Simulation summary

zinc-blende AlP [F-43m], W on Al's site, charge +1, 2 unpaired electrons, no free-carrier scattering / PBEsol (partly with r2SCAN force constants) + T-matrix and Boltzmann transport (remark: the same calculation in r2SCAN missed its lab check on dopants that give free carriers; the defect's scattering is probably a little low; leaves out scattering by the defect's spin or reorientation) / lattice heat conductivity for 1 × 10¹⁷ defects per cubic centimetre at 300 K: 81.7 W/mK / lattice thermal conductivity at 300 K for a defect concentration of 1 × 10¹⁸ cm⁻³: 76.0 W/mK / phonon contribution to the thermal conductivity at 300 K with 1 × 10¹⁹ defects per cm³: 58.7 W/mK / lattice thermal conductivity κ$_L$ (300 K, 1e20 defects/cm³): 30.5 W/mK / phonon heat conductivity for 1 × 10²¹ defects per cubic centimeter at 300 K: 9.26 W/mK